First-principles data

| Crystal | Symmetry | System | Method | Lattice constant a [Å] | Unit-cell edge length b [Å] | c [Å] | ⟨d⟩ from the doped site to its 6 NNs [Å] | Relative variation of the volume per atom [%] |
|---|---|---|---|---|---|---|---|---|
| Sn2Pb3SSe4 | Cm, No. 8 | In dopant on a Pb site (site 1 of 3), 16.7% In | r2SCAN | 13.50 | 6.054 | 9.591 | 2.991 | -2.192 |